Simulation summary

Task: estimate the DFT-LDA result for a neutral Au vacancy (site 1 of 3) in MnAu5Zn2 [Pbam] (32-atom cell, from the pure elements) (remark: doubtful: it includes the strain energy of another functional's geometry).
Answer: defect formation energy 1.61 eV

Task: estimate the DFT (PBEsol) result for Ti2IrSi2 [C2/m].
Answer: ΔH_f -0.88 eV atom⁻¹

Q: What does DFT (PBEsol) give for a (0001) film of Cu3Sn (about 8 Å thick, with In for the outermost Sn)?
A: The electronic DOS in a window of about ±0.2 eV centered on the Fermi energy is 0.445 states/eV per atom.

Task: estimate the WC result for the Ba2Sr4Bi3O2(101) surface [I4/mmm] (9.9 Å thick film) (remark: doubtful).
Answer: WF 2.80 eV

Task: estimate the hybrid DFT (HSE06) result for a substitutional hafnium impurity at the scandium site in Heusler ScCu2Ga (on 1 of 8 sublattice sites).
Answer: electronic DOS in a window of about ±0.4 eV centered on the Fermi energy 0.229 states/eV per atom

Q: What does HISS give for a neutral selenium-site vacancy in Rb2CoSe2 [Ibam] (supercell of 30 atoms) (remark: not the ground state)?
A: The calculated largest eigenvalue gap in the neighborhood of the Fermi level is 1.866 eV, the calculated energy gap between occupied and unoccupied states is 1.866 eV, the total magnetic moment per cell is 16 μ_B and the largest atomic spin magnetic moment is 2.641 μ_B.

Task: estimate the DFT (r2SCAN) result for Ni8In2P [P4/mmm].
Answer: lattice parameter along the a axis 3.662 angstrom and c lattice constant 10.09 angstrom

Task: estimate the DFT (PBEsol) result for SrGa5 [P6/mmm].
Answer: second-order elastic constant C33 76.94 GPa, second-order elastic constant C44 24.84 GPa, isotropic Poisson ratio (VRH) 0.351, polycrystalline longitudinal elastic wave velocity v_l 3.403 km/s, v_t (polycrystal) 1.632 km/s and elastic Debye temperature θ_D 200.2 K